According to DFT-LDA, the (100) surface of Cu3Ge [I4/mmm] (11.0 Å film) (remark: doubtful) has a DOS within ~0.2 eV of EF of 0.294 states/eV per atom.

At the r2SCAN meta-GGA level, the (100) surface plane of Ga3PtSr [I4mm, #107] (13.1 Å thick film) shows a surface energy per unit area of 0.96 J m⁻².

At the PET-OMat-S (machine-learned potential) level, a neutral V-on-Se antisite in V5Se2S2 [C2/m] (27-atom cell, from the pure elements) shows an E_form of 2.91 eV.

At the GGA-PBEsol level, the (001) surface plane of FeHfGe [I4/mmm, #139] (13.1 Å thick film) shows a net magnetization of 0.21 μB per atom.

According to HISS, the (100) surface of Rb2NiCl5 [I4mm] (7.0 Å film) has a calculated band gap of 2.21 eV.

At the r2SCAN+D3(BJ)-ATM level, Rh substituting for Sr in Sr2SnO4 [P42/ncm] (1 in 8) shows a total magnetization of the cell of 1 μ_B.

At the WC level, a thin (100)-oriented layer of Al5Pd2Zr (ca. 10 Å thick, in the ordered crystal's own setting) shows a DOS within ~0.2 eV of EF of 0.377 states/eV per atom.

At the HISS level, a substitutional zinc impurity at the sodium site (Zn_{Na}) (site 2 of 2) in BiNa2KBr6 [R3, #146] (substituted fraction x = 1/6) shows a calculated largest energy gap near the Fermi level of 2.525 eV, a calculated electronic gap between occupied and empty levels of 1.295 eV, a total magnetization of the cell of 1 μ_B and a largest local spin magnetic moment μ_spin of 0.452 μ_B.

At the HSE06 hybrid DFT level, the (010) surface plane of MoTa2HfC4 [C2/m, #12] (6.3 Å thick film) shows a DOS within ~0.2 eV of EF of 0.274 states/eV per atom.

At the GGA-PBEsol level, the (100) surface plane of Ga2PdPtCa [P4/nmm, #129] (4.1 Å thick film) shows a DOS within ~0.2 eV of EF of 0.475 states/eV per atom.

At the PET-OMat-S (machine-learned potential) level, In5Ti2Zr [I4/mmm, #139] shows a Voigt–Reuss–Hill shear modulus of 42.81 GPa, an E_VRH of 109.1 GPa, a stiffness matrix element C11 of 132.2 GPa, a stiffness matrix element C12 of 44.50 GPa, a stiffness matrix element C13 of 63.40 GPa and a stiffness matrix element C33 of 116.6 GPa.

According to GGA-PBEsol, the (100) surface plane of VHfGe [P4/nmm, #129] (3.7 Å thick film) has an electron work function of 4.01 eV.

At the SOGGA level, the (001) surface plane of AuBa2Se [Pmmn, #59] (9.4 Å thick film) (remark: doubtful: it includes the strain energy of another functional's geometry) shows a surface energy per unit area of 0.59 J m⁻².

According to HISS, the (110) surface plane of ordered Ge0.75Si0.25 [I-42d, #122] (7.9 Å layer with hydrogen surface passivation) has a CBM depth below vacuum of 2.96 eV.

According to HSE06 hybrid DFT, SnCuScS3 [P21/m, #11] has a calculated largest energy gap near the Fermi level of 1.559 eV and a calculated electronic gap between occupied and empty levels of 1.559 eV.

According to PET-OMat-S (machine-learned potential), a substitutional vanadium impurity at the titanium site in CuTi3 [Pm-3m, #221] (substituted fraction x = 1/24) has a substitution energy E_sub of 0.16 eV.

At the WC level, a substitutional calcium impurity at the strontium site (Ca_{Sr}) in Au4Sr2Ge3Sb [C222, #21] (substituted fraction x = 1/6) shows a DOS within ~0.4 eV of EF of 0.371 states/eV per atom.

According to SOGGA, W substituting for Zr (next to 4 Co and 3 Ni) in Zr4CoNi3 [Pmm2] (1 in 16) (remark: doubtful: it includes the strain energy of another functional's geometry) has a substitution energy E_sub of 1.19 eV.

At the r2SCAN meta-GGA level, Si4C3Sn [R3m, #160] shows a volume of 13.8 Å^3/atom.

At the HSE06 hybrid DFT level, the (0001) surface plane of Zr4Mg3 [P63/m, #176] (12.4 Å thick film) (remark: doubtful: it includes the strain energy of another functional's geometry) shows a surface energy per unit area of 1.35 J m⁻².

At the HSE06 hybrid DFT level, the (100) surface plane of MoTa [P4/nmm, #129] (9.6 Å thick film) (remark: doubtful) shows a DOS within ~0.2 eV of EF of 0.724 states/eV per atom.

At the HSE06 hybrid DFT level, Au substituting for Pd in MnFe3PdNi [Pm] (1 in 6) (remark: doubtful: it includes the strain energy of another functional's geometry) shows a substitution energy E_sub of 0.66 eV.

According to rev-vdW-DF2, a neutral Se interstitial in La5Pb3Se [P63/mcm] (36-atom cell, from the pure elements) (remark: doubtful: it includes the strain energy of another functional's geometry) has an E_form of -1.40 eV.

According to r2SCAN meta-GGA, a substitutional zinc impurity at the gold site (Zn_{Au}) (site 3 of 3) in Au4AgBa2Sb3 [C222, #21] (substituted fraction x = 1/12) has a substitution energy E_sub of 0.45 eV.

At the GGA-PBEsol level, the (10-11) surface of Ca4Zn2Al [R-3m] (8.7 Å film) shows a surface energy per unit area of 0.57 J m⁻².

According to HSE06 hybrid DFT, the (11-20) surface of Cd2Zn3S2Se3 [R3m] (4.0 Å film) has a CBM depth below vacuum of 3.28 eV.

At the GGA-PBEsol level, a neutral B vacancy in YbBO3 [R-3c] (40-atom cell, from the pure elements) shows an E_form of 10.81 eV.

At the HSE06 hybrid DFT level, a substitutional lead impurity at the iron site (Pb_{Fe}) in FeCrCoO4 [Imma, #74] (substituted fraction x = 1/4) (remark: not the ground state; doubtful: it includes the strain energy of another functional's geometry) shows a substitution energy E_sub of 2.87 eV.

At the MACE-MPA-0 (machine-learned potential) level, SrCa3Y2O6 [Cm] shows a volume of 15.1 Å^3/atom.

At the SevenNet-l3i5 (machine-learned potential) level, a substitutional vanadium impurity at the germanium site (site 1 of 2) in GeS2 [Fdd2, #43] (substituted fraction x = 1/12) shows a substitution energy E_sub of -1.05 eV.

At the DFT-LDA level, the (10-10) surface plane of C14 Laves phase Ag2K (5.0 Å thick film) shows an electron work function of 2.27 eV.

At the r2SCAN meta-GGA level, InBP2 [R3m, #160] shows a cell parameter a of 3.674 Å and a lattice parameter c of 37.52 Å.